Computed values

Compound	System	Functional	Remark	Result
substitutional Si on the Al site at the Σ5(210)[001] symmetric tilt grain boundary of CsCl-type RuAl	boundary loaded with 0.84 solute atoms per nm²	r2SCAN + Landauer transport	this method missed its lab check on pure metals' clean boundaries; may not be converged	RA_doped − RA_clean 0.11 fΩ m²; areal resistance 1.92 fΩ m²; average electron reflection coefficient 71.9 %; Landauer G/A 0.3752 ×10¹⁵ S/m²
interstitially dissolved oxygen at the asymmetric 86° boundary between (8 -9 1 5) and (4 -3 -1 -15) facing planes in hcp ruthenium	rank 105 among 143 sites, lowest MLIP energy first, solute density 0.97 nm⁻²	r2SCAN + Landauer transport	this method missed its lab check on pure metals' clean boundaries	RA_doped − RA_clean 0.049 fΩ m²; areal resistance 0.863 fΩ m²; mean electron reflection probability for incidence from the (8 -9 1 5) grain 55.7 %; mean electron reflection probability for incidence from the (4 -3 -1 -15) grain 61.4 %; Landauer G/A 0.6792 ×10¹⁵ S/m²
Mo at the [1-10]-tilt Σ11 (113) symmetric grain boundary in fcc Cu	replacing Cu, 4.72 solute atoms per nm²	PBEsol + Landauer transport	the same calculation in r2SCAN missed its lab check on pure metals' clean boundaries; what a magnetic solute adds depends strongly on the functional; the functionals differ on the solute's moment; may not be converged; its magnetic state is unsure	RA_doped − RA_clean 1.07 fΩ m²; areal resistance 1.14 fΩ m²; average electron reflection coefficient 56.4 %; Landauer G/A 0.4960 ×10¹⁵ S/m²
interstitially C-doped Σ5 (310)[001] symmetric tilt GB in CsCl-type NiAl	boundary loaded with 3.86 solute atoms per nm²	r2SCAN + Landauer transport	this method missed its lab check on pure metals' clean boundaries	RA_doped − RA_clean 0.321 fΩ m²; areal resistance 0.896 fΩ m²; average electron reflection coefficient 47.3 %; Landauer G/A 0.5277 ×10¹⁵ S/m²
θ-CuAl2 symmetric tilt grain boundary (101)[010] with substitutional Cu on Al sites	boundary loaded with 4.34 solute atoms per nm²	LAK + Landauer transport	the same calculation in r2SCAN missed its lab check on pure metals' clean boundaries; a lower structure of the clean boundary exists; may not be converged	RA_doped − RA_clean -0.050 fΩ m²; areal resistance 0.627 fΩ m²; average electron reflection coefficient 37.5 %; Landauer G/A 0.5983 ×10¹⁵ S/m²
W at the Σ7 (321)[-111] symmetric tilt grain boundary in bcc Mo	substituting for Mo, 5.38 solute atoms per nm²	LAK + Landauer transport	the same calculation in r2SCAN missed its lab check on pure metals' clean boundaries; the solute hardly binds there; the solute's site lies off the boundary plane; may not be converged	RA_doped − RA_clean 0.050 fΩ m²; areal resistance 0.852 fΩ m²; average electron reflection coefficient 49.4 %; Landauer G/A 0.5800 ×10¹⁵ S/m²
Sc at the Σ5 (210)[001] symmetric tilt grain boundary in fcc Ir	substituting for Ir, 1.21 solute atoms per nm²	r2SCAN + Landauer transport	this method missed its lab check on pure metals' clean boundaries; may not be converged	RA_doped − RA_clean 0.070 fΩ m²; areal resistance 0.525 fΩ m²; average electron reflection coefficient 51.9 %; Landauer G/A 0.9874 ×10¹⁵ S/m²
substitutional Ru (Ni site) at the (110) twin boundary of NiSi in the MnP structure	boundary loaded with 2.94 solute atoms per nm²	LAK + Landauer transport	the same calculation in r2SCAN missed its lab check on pure metals' clean boundaries; may not be converged	RA_doped − RA_clean 0.61 fΩ m²; areal resistance 1.80 fΩ m²; average electron reflection coefficient 51.8 %; Landauer G/A 0.2887 ×10¹⁵ S/m²
Mg substituting for Co at the Σ11 (113)[1-10] symmetric tilt grain boundary in fluorite CoSi2	boundary loaded with 2.13 solute atoms per nm²	LAK + Landauer transport	the same calculation in r2SCAN missed its lab check on pure metals' clean boundaries; may not be converged	RA_doped − RA_clean -0.31 fΩ m²; areal resistance 1.75 fΩ m²; average electron reflection coefficient 58.3 %; Landauer G/A 0.3324 ×10¹⁵ S/m²
N at the [1-10]-tilt Σ11 (113) symmetric grain boundary in fcc Rh	interstitially segregated, 1.19 solute atoms per square nanometre	r2SCAN + Landauer transport	this method missed its lab check on pure metals' clean boundaries; may not be converged	RA_doped − RA_clean 0.042 fΩ m²; areal resistance 0.236 fΩ m²; average electron reflection coefficient 35.8 %; Landauer G/A 1.517 ×10¹⁵ S/m²